Simulation summary

compound	symmetry	method	specific surface energy [J/m²]
cubic Al4GeAs3(110) slab	P-43m	r²SCAN	0.76